DFT results

- RbLuOS in R3m, neutral Rb interstitial, 28-atom cell, from the pure elements: r²SCAN+rVV10 (remark: doubtful: it includes the strain energy of another functional's geometry) E_form 4.09 eV
- TaNbC2 in P-6m2, Hf substituting for Nb, 25% Hf: DFT (PBE) cell parameter a 3.076 Å, c lattice constant 5.756 Å, mean dopant–neighbour distance over the 6 closest atoms 2.338 Å, change in average atomic volume 1.686 %
- orthorhombic NbScB2 in Pmc21, No. 26, neutral Sc antisite on the Nb site, relative to the pure elements, supercell of 32 atoms: DFT (PBEsol) (remark: doubtful: it includes the strain energy of another functional's geometry) E_form 0.43 eV
- orthorhombic Na2SeO4(010) surface in Fddd, No. 70, slab thickness = 5.2 Å: DFT (PBE) electron affinity χ 3.31 eV
- monoclinic In6Te2Se3S in Cm, No. 8: PBE+D3(BJ) me* 0.08 m_0
- monoclinic MnMgS2(010) surface in Cm, No. 8, slab thickness = 5.5 Å: hybrid DFT (HSE06) (remark: not the ground state) net magnetic moment μ 1.25 μB per atom
- TiVC2 in R-3m: DFT (PBE) formation energy per atom -0.71 eV/atom
- monoclinic In2Mg3SiO8 in Cm, No. 8: DFT (PBE) (remark: doubtful) reciprocal of the direction-averaged inverse hole effective mass 6.644 m_0